Calculated properties

We ran PBEsol+D3 on Li4Mg4BiAs3 in P-43m and found that its formation energy is -0.68 eV/atom.
When Au3Zn8 in C2/m is calculated with DFT-r2SCAN, the formation energy is -0.15 eV/atom.
When HfTiV2O8 in Cmmm is calculated with BEEF-vdW (remark: doubtful: it includes the strain energy of another functional's geometry), the formation energy is -2.78 eV/atom.
We ran DFT (LDA) on InNbO4 in C2 (remark: doubtful: it includes the strain energy of another functional's geometry) and found that its formation energy is -2.61 eV/atom.
We ran TPSS on IrPtNi2Si4 in Pm (remark: doubtful: it includes the strain energy of another functional's geometry) and found that its formation energy is -0.58 eV/atom.
We ran SCAN on SrCaAuN in Cmcm (remark: doubtful: it includes the strain energy of another functional's geometry) and found that its formation energy is -0.93 eV/atom.
We ran MACE-MPA-0 (machine-learned potential) on AuSnSb in R3 and found that its formation energy is -0.06 eV/atom.
When Bi6SbAs3Se4 in P1 is calculated with DFT-PBEsol, the formation energy is -0.10 eV/atom.
When SrRuGe3 in P63/mmc is calculated with r2SCAN+rVV10, the formation energy is -0.45 eV/atom.
When Y2RuNi in Fm-3m is calculated with SevenNet-0 (machine-learned potential), the formation energy is -0.37 eV/atom.
We ran DFT-r2SCAN on SrBiVO5 in P-1 and found that its formation energy is -2.56 eV/atom.
When SnGePb6 in P-42m is calculated with DFT-r2SCAN, the formation energy is 0.18 eV/atom.
When Sn2SSe2Te in Imm2 is calculated with DFT-HSE06 (remark: doubtful: it includes the strain energy of another functional's geometry), the formation energy is -0.30 eV/atom.
When SrAg4 in I4/mmm is calculated with r2SCAN+SOC, the formation energy is -0.13 eV/atom.
When hafnium monoboride in Cmcm is calculated with MACE-MPA-0 (machine-learned potential), the formation energy is -0.76 eV/atom. Experimentally, HfB (phase not stated) has a formation enthalpy of -47 kcal/mol (298 K).
When Ba2LiAgHfS5 in P-1 is calculated with DFT-r2SCAN (remark: doubtful: it includes the strain energy of another functional's geometry), the formation energy is -1.80 eV/atom.